SnZrSSe3 (space group Cm) by rVV10 → energy of formation -0.82 eV/atom